{"formula": "GaHg2NaPo4", "sg": "I-42m", "xc": "r2SCAN+rVV10", "magnetization M [Bohr magnetons per atom]": 0.0}
{"formula": "Li3O2F", "sg": "R-3m", "xc": "rev-vdW-DF2", "magnetization M [Bohr magnetons per atom]": 0.0}
{"formula": "SnSr2AsF3", "sg": "P3m1", "xc": "rev-vdW-DF2", "magnetization M [Bohr magnetons per atom]": 0.0}
{"formula": "GeSeS", "sg": "I212121", "xc": "r2SCAN", "magnetization M [Bohr magnetons per atom]": 0.0}
{"formula": "Ge3AsTe3", "sg": "R3m", "xc": "rev-vdW-DF2", "magnetization M [Bohr magnetons per atom]": 0.0}
{"formula": "GaYH2", "sg": "Cmcm", "xc": "r2SCAN+rVV10", "magnetization M [Bohr magnetons per atom]": 0.0}
{"formula": "ordered Sc0.125Ga0.875N", "sg": "Cm", "xc": "r2SCANh", "magnetization M [Bohr magnetons per atom]": 0.0}
{"formula": "PbPdTi", "sg": "F-43m", "xc": "r2SCAN", "magnetization M [Bohr magnetons per atom]": 0.0}
{"formula": "BeMn3CrDy4B15", "sg": "Pm", "xc": "r2SCAN", "remark": "4f moments left out", "magnetization M [Bohr magnetons per atom]": 0.0}
{"formula": "Bi3Ho8O8Te", "sg": "P4/mmm", "xc": "r2SCAN", "remark": "4f moments left out", "magnetization M [Bohr magnetons per atom]": 0.0}
{"formula": "AlFe2", "sg": "P-3m1", "xc": "r2SCAN", "magnetization M [Bohr magnetons per atom]": 1.6}
{"formula": "Al3BS2", "sg": "P63/mmc", "xc": "HSE06", "magnetization M [Bohr magnetons per atom]": 0.0}